Calculated properties

amorphous InGaZnO₄ surface carrying 6.9 × 10¹⁴ OH/cm², band of the rock of CH3 bonded to N (mixed with the antisymmetric N-C stretch of CH3 bonded to N; the 4th highest in wavenumber of 4 such; one mode per cell) at the reacting site before the step O-H* + O-SiMe2(NMe2)* → (O)2SiMe2* + HNMe2 (earlier: SiMe2(NMe2)2 binds at O-H and loses NMe2 as HNMe2), 1.2 nm² cell / r2SCAN+rVV10 (remark: such values missed their lab check in r2SCAN+rVV10; one small patch, and a learned potential made the glass) / ν̃_harm 1072 cm^-1 / harmonic frequency ω of the deuterated analog (D for H) 832 cm^-1
diamond-cubic germanium (Fd3̄m, No. 227), nearest-neighbor Oᵢ–B_Ge pair, at the measured lattice, charge -1, C1 but nearly Cs symmetry, local vibrational mode: the 3rd highest of 5, mainly a stretch of Ge-B / HSE06 / vibrational wavenumber in the harmonic approximation using a cell with 64 sites and a single k point 558 cm^-1
zinc blende SiGe (F4̄3m, No. 216), nearest-neighbor Oᵢ–Oᵢ pair, an ordered alloy, charge 0, Cs symmetry, local vibrational mode: the 3rd highest of 7, shared by the defect's O and O / RPBE at r2SCAN's lattice / vibrational wavenumber in the harmonic approximation using a cell with 64 sites and a single k point 573 cm^-1
clean Ru(0001) surface, band of the skeletal bend at Si bonded to three C and three Ru (mixed with the symmetric Ru-Si stretch of Si bonded to three C and three Ru; Ru-C stretch of CH3 bonded to Ru and Si; one mode per cell) at the reacting site before the step SiMe3* → SiMe2* + Me* (earlier: SiMe3(NMe2) dissociates at its bond to NMe2), 1.0 nm² cell / rev-vdW-DF2 (remark: such values missed their lab check in r2SCAN+rVV10) / ν̃_harm 325 cm^-1
hydroxylated (1̄11) surface of monoclinic HfO₂ with 2.3 terminal OH/nm² and 2.3 bridging OH/nm², band of the C-C stretch of CH3 bonded to C (mixed with the rock of CH3 bonded to C; the lower in wavenumber of 2 such; one mode per cell) at the reacting site after the step OH* + EtSH → SEt* + H2O, 1.3 nm² cell / r2SCAN+rVV10 (remark: such values missed their lab check in r2SCAN+rVV10; the product may have lower forms) / ν̃_harm 986 cm^-1 / harmonic frequency ω of the deuterated analog (D for H) 770 cm^-1
hexagonal lanthanum oxide (P3̄m1, No. 164), nearest-neighbor V_O–Al_La pair, charge 0, at a 4-fold site of O, C1 but nearly Cs symmetry, local vibrational mode: the highest of 2, mainly a stretch of O-Al / PBEsol at r2SCAN's lattice (remark: its lab check passed, but had no case like this; may lie within the host's longitudinal optical band) / ν_harm 547 cm^-1
amorphous SiO₂ surface carrying 4.1 × 10¹⁴ OH/cm², band of the wag of CH2 bonded to two C (mixed with the C-C stretch of CH bonded to two C and Ru; bend of CH bonded to two C and Ru; one mode per cell) at the reacting site before the step O-H* + O-Ru(EtCp)* → (O)2Ru* + EtCpH (earlier: Ru(EtCp)(dmpd) binds at O-H and loses dmpd as Hdmpd; dmpd = 2,4-dimethylpentadienyl), 1.5 nm² cell / PBEsol (remark: such values missed their lab check in r2SCAN+rVV10; one small patch, and a learned potential made the glass) / ν̃_harm 1293 cm^-1
AlN(101̄0) with all Al on-top sites singly occupied by NH₂ and all N on-top sites by H, band of the antisymmetric N-H stretch of hydrogen-bonded NH2 bonded to Al and Hf (one mode per cell) at the reacting site after the step N-H* + N-Hf(NH2)3* → (N)2Hf(NH2)2* + NH3 (earlier: HfCl4 binds at N-H and loses Cl as HCl, then NH3 replaces the grafted group's Cl with NH2, releasing HCl (three times)), 0.9 nm² cell / rev-vdW-DF2 (remark: the product may have lower forms) / ν̃_harm 3271 cm^-1